Calculated properties

DFT-r2SCAN predicts that orthorhombic W3CoB in Cmcm, no. 63 (spin polarization neglected) has an incompressibility of 306 GPa.